Calculated properties

When marcasite iron disulfide is calculated with r2SCAN, the mean Bader basin volume (Fe) is 9.1 Å³ and the mean Bader basin volume (S) is 15.7 Å³.
When Ga<sub>5</sub>Tb<sub>3</sub> in Pnma, No. 62 is calculated with r2SCAN, the mean Bader basin volume (Tb) is 18.4 Å³ and the mean Bader basin volume (Ga) is 22.7 Å³.
We ran r2SCAN on N<sub>3</sub>Sr<sub>3</sub>V in P6<sub>3</sub>/m, No. 176 and found that its mean Bader basin volume (Sr) is 19.8 Å³, its mean Bader basin volume (V) is 15.4 Å³ and its mean Bader basin volume (N) is 21.0 Å³.
When Na2PdPtO4 in P2/m is calculated with r2SCAN, the mean Bader basin volume (Na) is 8.0 Å³, the mean Bader basin volume (Pd) is 17.6 Å³, the mean Bader basin volume (Pt) is 12.6 Å³ and the mean Bader basin volume (O) is 12.4 Å³.
When F<sub>5</sub>LaNi in C2/c, No. 15 is calculated with r2SCAN+U, the mean Bader basin volume (La) is 18.7 Å³, the mean Bader basin volume (Ni) is 9.0 Å³ and the mean Bader basin volume (F) is 16.3 Å³.
We ran r2SCAN on C<sub>2</sub>CrIn<sub>2</sub>V<sub>3</sub> in P3m1, No. 156 and found that its mean Bader basin volume (V) is 10.1 Å³, its mean Bader basin volume (Cr) is 10.3 Å³, its mean Bader basin volume (In) is 22.1 Å³ and its mean Bader basin volume (C) is 11.2 Å³.
We ran r2SCAN on BaCu3 in P63/mmc and found that its mean Bader basin volume (Ba) is 29.7 Å³ and its mean Bader basin volume (Cu) is 18.5 Å³.
When SrMg3Ga in P21/m is calculated with r2SCAN, the mean Bader basin volume (Sr) is 24.0 Å³, the mean Bader basin volume (Mg) is 18.6 Å³ and the mean Bader basin volume (Ga) is 51.8 Å³.
When K3HoSi2O7 in P63/mcm is calculated with r2SCAN, the mean Bader basin volume (K) is 19.4 Å³, the mean Bader basin volume (Ho) is 13.3 Å³, the mean Bader basin volume (Si) is 2.8 Å³ and the mean Bader basin volume (O) is 16.9 Å³.
We ran r2SCAN on Ag<sub>2</sub>SrZn<sub>10</sub> in Fmmm, No. 69 and found that its mean Bader basin volume (Sr) is 18.4 Å³, its mean Bader basin volume (Ag) is 18.8 Å³ and its mean Bader basin volume (Zn) is 16.2 Å³.
We ran r2SCAN on AmB<sub>2</sub>F<sub>10</sub>H in P2<sub>1</sub>/m, No. 11 and found that its mean Bader basin volume (Am) is 16.6 Å³, its mean Bader basin volume (B) is 1.0 Å³, its mean Bader basin volume (H) is 0.9 Å³ and its mean Bader basin volume (F) is 14.9 Å³.
When V2Mn12P7 in P-6 is calculated with r2SCAN, the mean Bader basin volume (V) is 11.2 Å³, the mean Bader basin volume (Mn) is 10.5 Å³ and the mean Bader basin volume (P) is 16.4 Å³.
We ran r2SCAN+rVV10 on BaNa<sub>2</sub>Rb<sub>2</sub>Sb<sub>2</sub> in R-3m, No. 166 and found that its mean Bader basin volume (Rb) is 33.0 Å³, its mean Bader basin volume (Na) is 11.5 Å³, its mean Bader basin volume (Ba) is 31.5 Å³ and its mean Bader basin volume (Sb) is 67.3 Å³.
We ran r2SCAN on Ba<sub>3</sub>LiNbO<sub>6</sub> in R-3c, No. 167 and found that its mean Bader basin volume (Li) is 3.8 Å³, its mean Bader basin volume (Ba) is 23.7 Å³, its mean Bader basin volume (Nb) is 8.8 Å³ and its mean Bader basin volume (O) is 15.6 Å³.
We ran r2SCAN on CuRb<sub>3</sub>Si<sub>4</sub> in Pmmn, No. 59 and found that its mean Bader basin volume (Rb) is 31.0 Å³, its mean Bader basin volume (Cu) is 20.2 Å³ and its mean Bader basin volume (Si) is 33.4 Å³.
When B<sub>6</sub>Co<sub>2</sub>Dy<sub>5</sub> in R-3m, No. 166 is calculated with r2SCAN, the mean Bader basin volume (Dy) is 21.1 Å³, the mean Bader basin volume (Co) is 16.3 Å³ and the mean Bader basin volume (B) is 8.4 Å³.
When LiGa2NbO6 in C2/c is calculated with r2SCAN, the mean Bader basin volume (Li) is 3.1 Å³, the mean Bader basin volume (Ga) is 8.6 Å³, the mean Bader basin volume (Nb) is 9.0 Å³ and the mean Bader basin volume (O) is 13.9 Å³.
When BiInF4 in I41/amd is calculated with r2SCAN, the mean Bader basin volume (Bi) is 17.3 Å³, the mean Bader basin volume (In) is 26.3 Å³ and the mean Bader basin volume (F) is 14.8 Å³.
We ran r2SCAN on BeSnAsP in I212121 and found that its mean Bader basin volume (Be) is 2.5 Å³, its mean Bader basin volume (Sn) is 22.5 Å³, its mean Bader basin volume (As) is 30.0 Å³ and its mean Bader basin volume (P) is 29.0 Å³.
We ran r2SCAN+rVV10 on CdCe<sub>2</sub>Rb<sub>2</sub>Se<sub>6</sub> in C2/m, No. 12 and found that its mean Bader basin volume (Rb) is 29.4 Å³, its mean Bader basin volume (Ce) is 19.4 Å³, its mean Bader basin volume (Cd) is 18.9 Å³ and its mean Bader basin volume (Se) is 38.2 Å³.
When Au<sub>2</sub>BaBi<sub>2</sub> in P2<sub>1</sub>/m, No. 11 is calculated with r2SCAN+rVV10, the mean Bader basin volume (Ba) is 28.2 Å³, the mean Bader basin volume (Au) is 27.4 Å³ and the mean Bader basin volume (Bi) is 29.4 Å³.
When C<sub>15</sub>H<sub>15</sub>N<sub>3</sub>O<sub>5</sub> in P-1, No. 2 is calculated with r2SCAN+rVV10, the mean Bader basin volume (C) is 8.8 Å³, the mean Bader basin volume (H) is 5.2 Å³, the mean Bader basin volume (O) is 17.0 Å³ and the mean Bader basin volume (N) is 13.6 Å³.
When Eu<sub>2</sub>LaNSn in P4/mmm, No. 123 is calculated with r2SCAN+rVV10, the mean Bader basin volume (La) is 23.9 Å³, the mean Bader basin volume (Eu) is 21.1 Å³, the mean Bader basin volume (Sn) is 46.5 Å³ and the mean Bader basin volume (N) is 15.6 Å³.
We ran r2SCAN+rVV10 on CeHCl2 in P63/mmc, No. 194 and found that its mean Bader basin volume (Ce) is 18.8 Å³, its mean Bader basin volume (H) is 7.8 Å³ and its mean Bader basin volume (Cl) is 30.3 Å³.